formula & space group & system & method & remark & result \\
\hline
Ga$_2$Pt$_2$ScCa & P$\bar{3}$m1, #164 & neutral Pt-on-Ga antisite (Pt$_{\mathrm{Ga}}$), calculated in a cell of 36 atoms & GGA-PBEsol & - & N(E) within ~0.4 eV of E$_F$ 0.581 states/eV per atom \\
PtIrZr$_2$Si$_2$ & Pmn2$_1$, #31 & neutral Pt-on-Si antisite (Pt$_{\mathrm{Si}}$) (next to 3 Ir, 1 Pt and 5 Zr), relative to the pure elements, supercell of 24 atoms & r2SCAN+rVV10 & - & formation energy E$_f$ 1.67 eV \\
AlIn$_3$AsSb$_3$ & P3m1, #156 & Si-for-As substitution (Si$_{\mathrm{As}}$), 1 of 4 replaced & GGA-PBEsol & - & energy of substitution 1.10 eV \\
tungsten & Pm$\bar{3}$n, #223 & substitutional Pd (Pd$_{\mathrm{W}}$) (12-fold site), 1 of 32 replaced & r²SCAN & - & energy of substitution 0.45 eV \\
MoTaSi(010) surface & Ima2, #46 & film thickness 6.0 Å & r²SCAN & - & average nearest-neighbor distance ⟨d$_{NN}$⟩ 2.477 Å; film thickness t from the outermost nuclear positions 4.490 Å; shortest interatomic distance 2.445 Å \\
CoCsC$_4$O$_4$ & I$\bar{4}$, #82 & Cl-for-O substitution (Cl$_{\mathrm{O}}$), 1 of 16 replaced & r²SCAN & - & total spin magnetic moment of the cell 1 Bohr magnetons; largest on-site spin moment 0.394 Bohr magnetons \\
Al$_3$Ti$_2$Hf$_2$ & Cmmm, #65 & neutral Al-on-Hf antisite (Al$_{\mathrm{Hf}}$), calculated in a cell of 28 atoms & HSE12s & - & N(E) within ~0.4 eV of E$_F$ 0.481 states/eV per atom \\
1T-tantalum ditelluride & P$\bar{3}$m1, #164 & 2D sheet, 1 layer thick & rVV10 & - & N(E) within ~0.2 eV of E$_F$ 0.742 states/eV per atom \\
SnPt$_5$ & C2/m, #12 & neutral missing Pt atom (V$_{\mathrm{Pt}}$) (site 3 of 3), 36-atom simulation cell, Pt-rich chemical potentials & SevenNet-0 (machine-learned potential) & - & formation energy E$_f$ 0.46 eV \\
Zn$_2$TiMg & P4/mmm, #123 & In-for-Zn substitution (In$_{\mathrm{Zn}}$), 1 of 16 replaced & optB88-vdW & doubtful: it includes the strain energy of another functional's geometry & energy of substitution 0.29 eV \\
Ti3Cu2AgS8 & R-3m & - & r²SCAN & - & bulk modulus B$_0$ 89 GPa \\
AgNiTe2 & R-3m & - & r²SCAN & - & N(E) within ~0.4 eV of E$_F$ 0.534 states/eV per atom \\
RuNb$_5$ & P4/mmm, #123 & neutral missing Nb atom (V$_{\mathrm{Nb}}$) (site 1 of 3), calculated in a cell of 24 atoms & r²SCAN & - & average outward movement of the atoms coordinating the defect site -0.045 Å; maximum atomic displacement in the host lattice 0.055 Å \\
Pd2SnSe3 & P-3m1 & - & r²SCAN & - & volume 21.2 Å3/atom \\
Ge$_9$C(100) surface & Imm2, #44 & film thickness 5.8 Å & GGA-PBEsol & - & surface energy 0.95 J/m² \\
Zn$_2$Ba$_3$Ge$_4$(110) surface & C2/m, #12 & film thickness 8.2 Å & GGA-PBEsol & - & calculated energy gap 0.00 eV \\
Zn$_2$Ni$_9$Co$_3$Ru$_2$ & Fmm2, #42 & - & GGA-PBEsol & - & net magnetization 0.28 μB per atom \\
γ-cesium lead iodide(001) surface & Pnma, #62 & film thickness 8.8 Å & r²SCAN & - & E$_{vac}$ − E$_{CBM}$ 2.88 eV \\
Ba4AsBr5 & Immm & (100) surface, 7.3 Å film & r²SCAN & - & surface energy 0.50 J/m² \\
dizirconium silicide & I4/mcm, #140 & Re-for-Si substitution (Re$_{\mathrm{Si}}$), with 12.5% rhenium & SG4 & - & N(E) within ~0.4 eV of E$_F$ 0.770 states/eV per atom \\
Au$_4$GeBi$_2$ & P2$_1$/m, #11 & - & HSE & - & calculated energy gap 0.00 eV \\
potassium manganese chloride(010) surface & P2$_1$/m, #11 & film thickness 7.8 Å & r²SCAN & not the ground state & surface energy 0.15 J/m² \\
Rh4Cu5 & I4/mmm & neutral N interstitial, 27-atom cell & HSE03 & - & N(E) within ~0.4 eV of E$_F$ 0.669 states/eV per atom \\
ScPS4 & P-1 & sheet, 2 layers & DFT-LDA & - & E$_{vac}$ − E$_{CBM}$ 4.84 eV \\